compound  symmetry  system  theory  result
KCo4Sb12  Im-3  -  r2SCAN, from the Fermi surface  mean intraband plasma frequency 1.62 eV
orthorhombic Y-Zr compound YZr  Pbcm  -  DFT (PBEsol)  volume per atom 26.8 Å3/atom
orthorhombic strontium bismuth oxide (Sr6Bi3O)  Cmc21  (221) surface plane  r2SCAN+rVV10  surface energy 0.48 J/m²
CaFe3Al9  C2/m  -  DFT (r2SCAN)  shear elastic modulus 76 GPa; tensile modulus 183 GPa
orthorhombic Zr-Al compound Zr2Al3(311) slab  Fdd2  -  DFT (r2SCAN)  surface energy 1.98 J/m²
BeSnP2  I-42d  temperature: 300  derived from AMSET without the carriers' screening of phonons (r2SCAN's bands fitted to HSE06's, with spin-orbit coupling), and from the phonons' Boltzmann equation (r2SCAN+rVV10)  peak p-type ZT at 600 K with the lattice thermal conductivity scaled from 300 K 0.129
monoclinic barium calcium aluminum fluoride (BaCaAlF7)  P2/c  -  DFT (r2SCAN)  formation enthalpy -4.13 eV per atom
tetragonal copper rhodium tin sulfide (CuRhSnS4)  P4122  -  DFT (r2SCAN)  shear elastic modulus 48 GPa; tensile modulus 123 GPa
AgAsS  Pnma  gap: own, wavelength: 248, period: 100, width: 30, height: 150  Meep, on r2SCAN  WGP extinction ratio at 248 nm 22.6 dB; wire grid polarizer transmission (248 nm) 44 %
monoclinic Sb3S4Cl  C2/m  -  hybrid DFT (HSE06)  calculated minimum direct band gap 1.88 eV; calculated band gap including spin-orbit coupling 1.84 eV; mass density 3.71 g/cm³; energy relative to competing phases 44 meV atom⁻¹
orthorhombic dysprosium aluminum germanide (Dy2AlGe)  Amm2  -  DFT (r2SCAN)  volume per atom 23.5 Å3/atom
Bi4MgTe7  P-3m1  (10-13) surface  r2SCAN+rVV10  surface energy 0.45 J/m²
orthorhombic silver cadmium gallium sulfide (AgCd2GaS4)  Pmn21  temperature: 500  DFT (r2SCAN)  largest eigenvalue of κ_lat (r2SCAN, phonon BTE, T = 500 K) 1.12 W/mK; isotopically pure average lattice thermal conductivity at 500 K (r2SCAN, BTE) 1.07 W/mK; 4-phonon to total scattering rate ratio for heat-carrying modes (phonon BTE, r2SCAN, 500 K) 33.2 %; phonon mean free path at 50% cumulative lattice thermal conductivity at 500 K (BTE, r2SCAN) 44.2 nm; lattice thermal conductivity along the a axis at 500 K from the Boltzmann transport equation with r2SCAN 1.05 W/mK; lattice contribution to the thermal conductivity along b at 500 K (Boltzmann transport, r2SCAN meta-GGA) 1.01 W/mK
orthorhombic Ac-Ni-Zn compound AcNiZn2  Pnma  -  DFT (r2SCAN)  shear elastic modulus 20 GPa; tensile modulus 55 GPa
NiO  Fm-3m  temperature: 300  hybrid DFT (HSE06)  Γ_4ph/Γ_total of heat-carrying modes (300 K, BTE, HSE06) 10.0 %; HSE06 BTE mean free path Λ50 at 50% thermal conductivity accumulation at 300 K 165.3 nm
tetragonal CaMg3SiN4  I41/a  -  r2SCANh  magnetic moment 0.00 μB/atom